ZnMg4Sr in Pmma, No. 51, neutral vacancy on the Sr sublattice (V_{Sr}), 48-site supercell / HSE / density of states within about 0.4 eV of the Fermi energy 0.417 states/eV per atom